First-principles data

According to an optimally tuned hybrid (PBE-based), Li₂TiN₂ (P-3m1, trigonal) has a computed excess of the least direct gap over the band gap, by the optimally tuned hybrid of 0.66 eV, a tuned share of exact exchange at short range of 14.4 % and a spread of the Wannier function that it's tuned on of 1.76 Å². According to r2SCAN+U, Pb₂MnSiO₆ (C2/c, monoclinic) has a volume of 13.9 Å³ per atom.